First-principles data

When the elementary step *SiH2 → *SiH + *H on the Ni/Si-terminated (010) facet of NiSi in the cell setting with b < a < c is calculated with optB88-vdW//rev-vdW-DF2 (remark: the same calculation in rev-vdW-DF2 missed its lab check; the saddle has no imaginary mode on a rigid slab), the activation barrier from the adsorbed reactant is 0.17 eV. When the reaction O-H* + MoO2Cl2 → O-MoO2Cl* + HCl (first ligand exchange) on hydroxylated cubic bixbyite Y2O3(111) with 3.1 bridging OH groups per nm² (1.94 nm² cell) is calculated with transition-state theory on HSE06-D3(BJ)//r²SCAN+rVV10 (remark: r2SCAN+rVV10 missed its lab check on barriers; a higher saddle may lie on the way; a lower path may exist), the log10 of the rate constant of crossing the barrier in s⁻¹ (from the adsorbed state, 100 °C) is -10.2, the log10 of the rate constant of crossing the barrier in s⁻¹ (from the adsorbed state, 200 °C) is -5.2, the log10 of the rate constant of crossing the barrier in s⁻¹ (from the adsorbed state, 300 °C) is -2.0 and the log10 of the rate constant of crossing the barrier in s⁻¹ (from the adsorbed state, 400 °C) is 0.3. We ran RPBE//rev-vdW-DF2 on CH2CCCH adsorbed on Rh(211) (remark: the same calculation in rev-vdW-DF2 missed its lab check) and found that its formation energy (against CH4(g) and H2(g)) is 5.23 eV. When the gas-phase dissociation SiMeCl3⁻ → SiMeCl2⁻ + Cl is calculated with ωB97M-V//ωB97X-D3(BJ) (remark: not checked against measurements), the dissociation energy at 0 K is 2.82 eV. We ran ωB97M-V//ωB97X-D3(BJ) on gas-phase negative ion formation via e⁻ + TeO2 → TeO + O⁻ (remark: not checked against measurements; unsure, as CCSD(T) disagrees) and found that its thermochemical threshold energy at 0 K is 2.10 eV. When the gas-phase ion-pair formation e⁻ + RhCp(CO)(PF3) → RhCp(PF3)⁻ + CO⁺ + e⁻ is calculated with r²SCAN-D4//ωB97X-D3(BJ) (remark: not checked against measurements), the thermochemical threshold energy at 0 K is 14.69 eV. We ran transition-state theory on r²SCAN+rVV10 on the reaction [C4H9O3P]H* + HfCl4 → [C4H9O3P]HfCl3* + HCl at a full inhibitor layer of butylphosphonic acid (bound by BuPO3H2 + OH* → PC4H10O3* + H2O; 3.3 per nm²), less one molecule per cell, on a-HfO2 with an OH site density of 6.7 sites/nm² (1.19 nm² cell, gas at 10 Pa) (remark: not checked against measurements; one patch of a glass that a learned potential made; the reference layer relaxed to a lower form; with estimated vibrations) and found that its log10 of the net rate per site in s⁻¹, ignoring competing reactions (150 °C) is 2.4, its log10 of the net rate per site in s⁻¹, ignoring competing reactions (250 °C) is 4.0 and its log10 of the net rate per site in s⁻¹, ignoring competing reactions (350 °C) is 4.1. When SiH2I* → SiH2* + I* on Cu(111) is calculated with r²SCAN+rVV10//rev-vdW-DF2 (remark: the same calculation in rev-vdW-DF2 missed its lab check; the top lies below the separated reactants or products), the activation barrier from the adsorbed reactant is -0.03 eV. When an O atom (bonded to 1 In, 2 Ga and 1 Zn; 3.88 Å from the defect) at interstitial H (charge -1; as H on metal; nearest metals In at 1.8 Å, In at 1.9 Å, Ga at 2.7 Å, Ga at 3.2 Å and In at 3.4 Å) in amorphous In-Ga-Zn oxide (In:Ga:Zn = 2:2:1) is calculated with r2SCAN (remark: such values missed their lab check; a learned potential made the glass; usually not the lowest form at this charge), the quadrupole coupling C_Q of ¹⁷O is -3.28 MHz and the field-gradient asymmetry η is 0.80. When a t-Hf0.5Zr0.5O2 (100) slab in vacuum (P42/nmc, 8 cation layers) (indexed on a 3.6 × 3.6 × 5.2 Å cell, Hf and Zr in alternate planes, bare) is calculated with r²SCAN+rVV10 (remark: not checked against measurements; the film left that phase as it relaxed, and what it became depends on the search), the mean bond length in cation layer 1 (counted from the surface, mean of both faces) is 2.107 Å, the mean bond length in cation layer 2 (counted from the surface, mean of both faces) is 2.134 Å, the mean bond length in cation layer 3 (counted from the surface, mean of both faces) is 2.115 Å and the mean bond length in cation layer 4 (counted from the surface, mean of both faces) is 2.124 Å. When the reaction O-H* + RuO4 → O-RuO3(OH)* on a-SiO2 with an OH site density of 4.1 sites/nm² (1.45 nm² cell) is calculated with HSE06-D3(BJ)//r²SCAN+rVV10 (remark: not checked against measurements; its electronic state is in doubt; one patch of a glass that a learned potential made; the slab has a lower form), the reaction energy (from the separated reactants to the adsorbed products) is 0.64 eV. When the gas-phase dissociation GaMe3(CO)⁻ → GaMe2(CO)⁻ + CH3 is calculated with ωB97M-V//ωB97X-D3(BJ) (remark: not checked against measurements), the dissociation energy at 0 K is 2.63 eV. When the gas-phase dissociative ionization e⁻ + YH(OEt)2 → Y(OEt)2⁺ + H + 2 e⁻ is calculated with B2GP-PLYP-D3(BJ)//ωB97X-D3(BJ) (remark: not checked against measurements), the thermochemical threshold energy at 0 K is 8.18 eV. We ran scalar-relativistic LDA on the Hf–Bi pair (neutral atoms, isolated) (lowest electronic state found, relative to the separate atoms) (remark: not checked against measurements) and found that its interaction energy (0.45 Å apart) is 7862.5 eV, its interaction energy (0.5 Å apart) is 5479.7 eV, its interaction energy (0.6 Å apart) is 2816.4 eV, its interaction energy (0.7 Å apart) is 1563.4 eV, its interaction energy (0.8 Å apart) is 908.0 eV and its interaction energy (0.9 Å apart) is 547.6 eV. We ran LDA on Sc-substituted wurtzite GaN (50% cation-site substitution) (stress-free, one quasi-random Ga24Sc24N48 cell) (remark: not checked against measurements) and found that its longitudinal sound speed along c at open circuit is 6.46 km/s. We ran r²SCAN molecular dynamics on one impact of a neutral 6.8 eV Xe atom on clean Pt(111) (incident at 45° from the normal, on a line that passes 1.72 Å from Pt at the top and 1.99 Å from Pt at the top, slab at 0 K, depths below the host's highest atom, negative above it) (remark: one trajectory, not a mean) and found that its depth of the projectile (at 1.3 fs) is -4.31 Å, its depth of the projectile (at 24 fs) is -3.80 Å, its depth of the projectile (at 44.4 fs) is -3.33 Å, its depth of the projectile (at 64.9 fs) is -2.87 Å, its depth of the projectile (at 85.7 fs) is -2.42 Å and its depth of the projectile (at 108.5 fs) is -2.05 Å. When an O atom (bonded to Ru, and to Si of the surface) of intact adsorbed RuO4 on amorphous Si3N4 with 4.3 NH2 and 4.3 NH per nm² (coverage 0.86 per nm²) is calculated with HSE06 ΔSCF on r²SCAN+rVV10 geometries (remark: not checked against measurements; one small patch, and a learned potential made the glass; the surface is metastable, as it has a lower form; a bond of the surface opens; less sure, as electrons probably drifted into a level that the hole pulls down), the core-level O 1s binding-energy shift (relative to O bonded to Ru in gaseous RuO4) is -4.65 eV. When an O atom (neighbours Ga at 1.89 Å (which has 3 O), Zn at 1.99 Å (4 O), Zn at 1.99 Å (4 O), Zn at 2.11 Å (4 O); 3.16 Å from the defect) at an O vacancy holding one H (charge 0; as H on metal; the missing O was bonded to 2 Ga and 1 Zn; nearest metals Ga at 1.9 Å, Ga at 1.9 Å, Zn at 2.0 Å, Ga at 3.6 Å and Ga at 3.6 Å) in amorphous GaZnO_x (Ga/Zn = 1/1) is calculated with HSE06 on r²SCAN geometries (remark: a learned potential made the glass; it may ionize in a larger cell; this form is never the stable one in HSE06), the net s spin on the atom (in its PAW sphere) is 0.009 electrons and the net p spin on the atom (in its PAW sphere) is 0.040 electrons. We ran harmonic transition-state theory on r²SCAN+rVV10//rev-vdW-DF2 on the reaction Sc(Me-amd)Cp2* → Sc(CH3NC(CH3)NCH2)Cp2* + H* on Al/Sc-terminated Al3Sc(111) (Me-amd: N,N'-dimethylacetamidinate) (remark: the same calculation in rev-vdW-DF2 missed its lab check on barriers) and found that its log10 of the forward rate constant in s⁻¹ (200 °C) is 0.5, its log10 of the forward rate constant in s⁻¹ (300 °C) is 2.7, its log10 of the forward rate constant in s⁻¹ (400 °C) is 4.2, its log10 of the backward rate constant in s⁻¹ (300 °C, per site at unit coverages) is 0.8 and its log10 of the reaction probability per collision from the gas (300 °C) is -5.8. When the reaction B-N + H2 → B-H + H-N of one molecule with one B-N bond in sp²-hybridized amorphous BN (at one 1.46 Å bond picked as typical, with the attacked B bonded to 3 N, and the leaving N to 3 B at angles of 119° and 129° to the bond, in the product) is calculated with r²SCAN+rVV10 (remark: the glass is a bond-switching model; the attacked bond doesn't fully break), the Bader charge of the attacked B is 2.17 e, the Bader charge of the leaving N is -1.98 e, the Bader charge of the molecule's attacking H is -0.64 e and the Bader charge of the transferred H is 0.47 e. When a t-ZrO2 (112) slab in vacuum (P42/nmc, 8 cation layers) (indexed on a 3.6 × 3.6 × 5.2 Å cell, with 3 HF taken up on each face per 37 Å² cell) is calculated with r²SCAN on r²SCAN+rVV10 geometries (remark: not checked against measurements; it may have no barrier to the lower form; sensitive to the arrangement of H; only metastable), the magnitude of the difference between its faces' vacuum levels is 0.01 eV. We ran ωB97M-V//ωB97X-D3(BJ) on gaseous RhCl2(NH2)⁻ (doublet, anion of: amidodichlororhodium) and found that its electronic energy of the quartet relative to the doublet is 0.53 eV. When the reaction MoI3* → MoI2* + I* on Mo(111) is calculated with optB88-vdW//rev-vdW-DF2 (remark: this method puts whole depositions too far uphill), the reaction energy (each species adsorbed separately) is -0.01 eV. We ran HSE06 on r²SCAN geometries on an O atom (bonded to 4 In; 3.32 Å from the defect) at interstitial H (charge +1; as a hydroxyl; nearest metals Zn at 2.5 Å, Zn at 2.5 Å, Zn at 2.5 Å, In at 2.6 Å and In at 2.7 Å) in amorphous In-Ga-Zn oxide (In:Ga:Zn = 2:1:2) (remark: such values missed their lab check; a learned potential made the glass; the structure isn't a minimum in HSE06) and found that its quadrupole coupling C_Q of ¹⁷O is -2.34 MHz.